Crystal, Space group, Case, Method, Remark, Result
α-aluminum oxide, #167, "fluorine–gallium complex (F_O–Ga_Al), most favourable atomic arrangement for each defect charge", HSE06, not checked against measurements, "relaxation volume for q = -1, EF at the VBM 14.4 Å^3; relaxation volume in charge state -1 with the Fermi level at the conduction band minimum 6.1 Å^3; slope of defect formation energy vs. (001) biaxial tensile strain, charge state -1, Fermi level at VBM -507 meV/%; minimum ∂E_form/∂ε over orientations, uniaxial tension along [100] with lateral relaxation, charge state -1, Fermi level at Ev -192 meV/%; max. dE_f/dε over orientations (uniaxial stress ∥ [100], tensile ε > 0, q = -1, EF = E_VBM) -169 meV/%"
monoclinic gallium(III) oxide, -, "beryllium–zirconium complex (Be_Ga–Zr_Ga), most favourable atomic arrangement for each defect charge", DD-r2SCAN, not checked against measurements, "relaxation volume in charge state 0 -0.3 Å^3; biaxial strain coefficient of the formation energy, (001) plane, tensile strain positive, charge state q = 0 -17 meV/%; ∂E_form/∂ε for [100] uniaxial loading with free lateral relaxation, tensile strain positive, charge 0 -8 meV/%"
aluminum nitride, -, "hafnium–hafnium complex (Hf_Al–Hf_Al), most favourable atomic arrangement for each defect charge", r²SCAN, not checked against measurements, "relaxation volume for q = +1, EF at the VBM 17.2 Å^3; relaxation volume in charge state +1 with the Fermi level at the conduction band minimum 24.0 Å^3; slope of defect formation energy vs. (001) biaxial tensile strain, charge state +1, Fermi level at VBM -286 meV/%; minimum ∂E_form/∂ε over orientations, uniaxial tension along [100] with lateral relaxation, charge state +1, Fermi level at Ev -111 meV/%; max. dE_f/dε over orientations (uniaxial stress ∥ [100], tensile ε > 0, q = +1, EF = E_VBM) -85 meV/%"
baddeleyite (zirconium dioxide), -, "calcium–chlorine complex (Ca_Zr–Cl_O), most favourable atomic arrangement for each defect charge", DD-r2SCAN, not checked against measurements, "relaxation volume for q = -1, EF at the VBM 9.6 Å^3; relaxation volume in charge state -1 with the Fermi level at the conduction band minimum 9.3 Å^3; slope of defect formation energy vs. (001) biaxial tensile strain, charge state -1, Fermi level at VBM -415 meV/%; first derivative of the defect formation energy with respect to tensile strain, [100] uniaxial stress, q = -1, Fermi level pinned at the top of the valence band -85 meV/%"
monoclinic hafnia, #14, "zirconium–copper complex (Zr_Hf–Cu_i), most favourable atomic arrangement for each defect charge", r²SCAN, not checked against measurements, "relaxation volume for q = +2, EF at the VBM 7.6 Å^3; relaxation volume in charge state +2 with the Fermi level at the conduction band minimum 9.3 Å^3"
gallium(III) arsenide, -, "gallium–vacancy complex (Ga_As–Vac_As), most favourable atomic arrangement for each defect charge", HSE06, -, "relaxation volume for q = -1, EF at the VBM -4.3 Å^3; relaxation volume in charge state -1 with the Fermi level at the conduction band minimum -23.0 Å^3; biaxial strain coefficient of the defect formation energy ((001) plane, tensile positive), lowest value over all orientations, charge state -1, Fermi energy at the valence-band edge -22 meV/%; (dE_f/dε_∥)_max over orientations, (001) biaxial strain, tension positive, q = -1, EF = E_VBM 60 meV/%; minimum ∂E_form/∂ε over orientations, uniaxial tension along [110] with lateral relaxation, charge state -1, Fermi level at Ev -26 meV/%; max. dE_f/dε over orientations (uniaxial stress ∥ [110], tensile ε > 0, q = -1, EF = E_VBM) 85 meV/%"
β-silicon carbide, -, "silicon-site gold (Au_Si), most favourable atomic arrangement for each defect charge", r²SCAN, the spin is unsure; not checked against measurements, "relaxation volume in charge state 0 8.8 Å^3; biaxial strain coefficient of the formation energy, (001) plane, tensile strain positive, charge state q = 0 -168 meV/%; ∂E_form/∂ε for [110] uniaxial loading with free lateral relaxation, tensile strain positive, charge 0 -89 meV/%"
ordered Hf0.5Zr0.5O2, #7, "magnesium–tungsten complex (Mg_Hf–W_Hf), alloy with ordered site occupancies, energetically preferred defect structure taken separately for each charge", DD-r2SCAN, not checked against measurements, "relaxation volume for q = -1, EF at the VBM -2.9 Å^3; relaxation volume in charge state -1 with the Fermi level at the conduction band minimum -5.0 Å^3"